DFT results

We ran hybrid DFT (HSE06) on polar orthorhombic (Pca21) HfO2 with Ba on 6.25% of the cation sites and compensating vacancies on 3.12% of the O sites (stress-free, one quasi-random Hf30Ba2O62 cell) (remark: not checked against measurements) and found that its mean optical permittivity is 4.37.
When monoclinic (P21/c) HfO2 with Al on 6.25% of the cation sites and F on 3.12% of the anion sites (stress-free, one quasi-random Hf30Al2O62F2 cell) is calculated with hybrid DFT (HSE06) (remark: not checked against measurements), the mean optical permittivity is 4.15.
When tetragonal (P42/nmc) Hf0.5Zr0.5O2 with Be on 3.12% of the cation sites and compensating vacancies on 1.56% of the O sites (stress-free, one quasi-random Zr16Hf15BeO63 cell) is calculated with r2SCAN+rVV10 (remark: not checked against measurements; the tetragonal cell is distorted, and is tetragonal only on average; the cell is held, and may deform if free), the mean optical permittivity is 4.84.
When ZrO2 in the tetragonal P42/nmc structure with Lu replacing 12.5% of the cations, charge-balanced by vacancies on 3.12% of the O sites (relaxed lattice parameters and positions (zero stress), one Zr28Lu4O62 SQS, no configurational averaging) is calculated with DFT-LDA (remark: not checked against measurements), the mean optical permittivity is 5.44.